Simulation summary

[r2SCAN+rVV10] Pca2₁ ZrO2 with Ge on 6.25% and Ti on 6.25% of the cation sites, all stresses relaxed to zero, one SQS model Zr28Ge2Ti2O64, homogeneous (not domain-wall) switching with polar and spacer layers swapped (remark: this method missed its lab check; the polar phase is strongly distorted; real films switch at far lower fields): intrinsic coercive field for forward switching, from the steepest slope of the energy path = 2.6 MV/cm, Ec (intrinsic, max. path slope, backward) = 3.2 MV/cm
[PBEsol] Hf0.5Zr0.5O2 in the polar orthorhombic Pca2_1 structure with Se substituted on 1.56% of the anion sites, zero stress, single Hf16Zr16O63Se SQS, homogeneous polarization switching via Pbcm, O ions crossing the cation planes (remark: the same calculation in r2SCAN+rVV10 missed its lab check; real films switch at far lower fields): intrinsic coercive field for forward switching, from the steepest slope of the energy path = 14.0 MV/cm, Ec (intrinsic, max. path slope, backward) = 14.6 MV/cm
[r2SCAN+rVV10] polar orthorhombic (Pca21) Hf0.5Zr0.5O2 with Ba on 3.12% of the cation sites and compensating vacancies on 1.56% of the O sites, (111) film at +3% biaxial strain, one quasi-random Zr16Hf15BaO63 cell, uniform polarization reversal with oxygen crossing the cation planes, through Pbcm (remark: this method missed its lab check; real films switch at far lower fields): intrinsic coercive field for forward switching, from the steepest slope of the energy path = 16.4 MV/cm, Ec (intrinsic, max. path slope, backward) = 14.8 MV/cm
[LDA] polar orthorhombic (Pca21) Hf0.5Zr0.5O2 with Ti on 12.5% of the cation sites, (111) film at -2% biaxial strain, one quasi-random Hf14Zr14Ti4O64 cell, uniform polarization reversal with the polar and spacer layers swapping roles (remark: the same calculation in r2SCAN+rVV10 missed its lab check; real films switch at far lower fields): intrinsic coercive field for forward switching, from the steepest slope of the energy path = 12.0 MV/cm, Ec (intrinsic, max. path slope, backward) = 9.6 MV/cm
[r2SCAN+rVV10] Pca2₁ ZrO2 with Ge on 3.12% and Ce on 3.12% of the cation sites, zero stress, single Zr30GeCeO64 SQS, homogeneous polarization switching via Pbcm, O ions crossing the cation planes (remark: this method missed its lab check; real films switch at far lower fields): intrinsic coercive field for forward switching, from the steepest slope of the energy path = 14.2 MV/cm, Ec (intrinsic, max. path slope, backward) = 14.3 MV/cm
[LDA] Pca2₁ Hf0.5Zr0.5O2 with 3.12% Zn on cation sites, compensated by vacancies on 1.56% of O sites, (001)-oriented film at 0% epitaxial strain, biaxial, one Zr16Hf15ZnO63 special quasirandom structure, uniform switching in which polar layers become spacers and vice versa (remark: the same calculation in r2SCAN+rVV10 missed its lab check; real films switch at far lower fields): intrinsic coercive field for forward switching, from the steepest slope of the energy path = 11.0 MV/cm, Ec (intrinsic, max. path slope, backward) = 9.2 MV/cm
[PBEsol] Be/O co-substituted wurtzite Al0.75Sc0.25N (8.33% of cation sites Be, 8.33% of anion sites O), fully relaxed, one Al32Sc12Be4N44O4 SQS, uniform switching through the layered hexagonal (P6_3/mmc) structure (remark: the same calculation in r2SCAN+rVV10 missed its lab check; real films switch at far lower fields): intrinsic coercive field for forward switching, from the steepest slope of the energy path = 12.3 MV/cm, Ec (intrinsic, max. path slope, backward) = 11.8 MV/cm
[r2SCAN] polar o-phase HfO2 (Pca2_1) doped with Ca on 3.12% of cation sites, with 1.56% of the O sites vacant for charge compensation and a further 3.12% vacant uncompensated, zero stress, single Hf31CaO61 SQS, homogeneous polarization switching via the tetragonal phase (remark: the same calculation in r2SCAN+rVV10 missed its lab check; probably an upper bound; real films switch at far lower fields): intrinsic coercive field for forward switching, from the steepest slope of the energy path = 15.2 MV/cm, Ec (intrinsic, max. path slope, backward) = 12.9 MV/cm
[PBEsol] polar orthorhombic (Pca21) ZrO2 with Pr on 6.25% of the cation sites and compensating vacancies on 1.56% of the O sites, stress-free, one quasi-random Zr30Pr2O63 cell, uniform polarization reversal through the tetragonal structure (remark: the same calculation in r2SCAN+rVV10 missed its lab check; real films switch at far lower fields): intrinsic coercive field for forward switching, from the steepest slope of the energy path = 7.2 MV/cm, Ec (intrinsic, max. path slope, backward) = 4.2 MV/cm
[r2SCAN] polar orthorhombic (Pca21) ZrO2 with Be on 3.12% of the cation sites and compensating vacancies on 1.56% of the O sites, (001) film at 0% biaxial strain, one quasi-random Zr31BeO63 cell, uniform polarization reversal through the tetragonal structure (remark: the same calculation in r2SCAN+rVV10 missed its lab check; real films switch at far lower fields): intrinsic coercive field for forward switching, from the steepest slope of the energy path = 8.2 MV/cm, Ec (intrinsic, max. path slope, backward) = 18.0 MV/cm
[LDA] magnesium- and silicon-codoped wurtzite AlN, with 16.7% and 16.7% of cation sites occupied, respectively, (0001)-oriented film at +3% epitaxial strain, biaxial, one Al32Mg8Si8N48 special quasirandom structure, uniform switching through the hexagonal layered (h-BN-type) phase (remark: the same calculation in r2SCAN+rVV10 missed its lab check; real films switch at far lower fields): intrinsic coercive field for forward switching, from the steepest slope of the energy path = 22.8 MV/cm, Ec (intrinsic, max. path slope, backward) = 22.8 MV/cm
[LDA] lithium- and niobium-codoped wurtzite GaN, with 4.17% and 4.17% of cation sites occupied, respectively, fully relaxed, one Ga44Li2Nb2N48 SQS, uniform switching through the layered hexagonal (P6_3/mmc) structure (remark: the same calculation in r2SCAN+rVV10 missed its lab check; real films switch at far lower fields): intrinsic coercive field for forward switching, from the steepest slope of the energy path = 33.0 MV/cm, Ec (intrinsic, max. path slope, backward) = 31.1 MV/cm
[r2SCAN] polar orthorhombic (Pca21) HfO2 with Gd on 6.25% of the cation sites and compensating vacancies on 1.56% of the O sites, (001) film at 0% biaxial strain, one quasi-random Hf30Gd2O63 cell, uniform polarization reversal with oxygen crossing the cation planes, through Pbcm (remark: the same calculation in r2SCAN+rVV10 missed its lab check; real films switch at far lower fields): intrinsic coercive field for forward switching, from the steepest slope of the energy path = 19.2 MV/cm, Ec (intrinsic, max. path slope, backward) = 19.1 MV/cm
[r2SCAN] Pca2₁ HfO2 with 6.25% Nd on cation sites, compensated by vacancies on 1.56% of O sites, film orientation (001), biaxial strain -2%, one Hf30Nd2O63 SQS, switching path: uniform, via tetragonal (remark: the same calculation in r2SCAN+rVV10 missed its lab check; the tetragonal structure is distorted; real films switch at far lower fields): intrinsic coercive field for forward switching, from the steepest slope of the energy path = 22.6 MV/cm, Ec (intrinsic, max. path slope, backward) = 11.4 MV/cm
[r2SCAN] Pca2₁ HfO2 with 6.25% Sc on cation sites, compensated by vacancies on 1.56% of O sites, (001)-oriented film at +2% epitaxial strain, biaxial, one Hf30Sc2O63 special quasirandom structure, uniform switching in which polar layers become spacers and vice versa (remark: the same calculation in r2SCAN+rVV10 missed its lab check; real films switch at far lower fields): intrinsic coercive field for forward switching, from the steepest slope of the energy path = 37.7 MV/cm, Ec (intrinsic, max. path slope, backward) = 32.4 MV/cm
[r2SCAN+rVV10] Pca2₁ Hf0.5Zr0.5O2 with Sr on 6.25% and Nb on 12.5% of the cation sites, zero stress, single Hf13Zr13Nb4Sr2O64 SQS, homogeneous polarization switching via the tetragonal phase (remark: this method missed its lab check; probably an upper bound; real films switch at far lower fields): intrinsic coercive field for forward switching, from the steepest slope of the energy path = 8.2 MV/cm, Ec (intrinsic, max. path slope, backward) = 12.0 MV/cm